Calculated properties

When PbGe2SSeTe (I4mm, #107) (constrained to the Sn2PbSSeTe lattice) is calculated with HSE06, the theoretical smallest direct gap is 1.286 eV.

When MgSr4Se5 (R-3m, #166) (constrained to the Ca4MgSe5 lattice) is calculated with mTASK, the theoretical smallest direct gap is 4.277 eV.